First-principles data

C [#166] | rev-vdW-DF2 | lattice constant a: 2.468 Å | lattice constant c: 20.42 Å | density: 2.222 g/cm³ | mean distance to the nearest neighbour: 1.425 Å | shortest distance from C to another atom: 1.425 Å [expt.: C (phase not stated): density 3.5 g/cm³ (293 K, higher of two allotrope values)]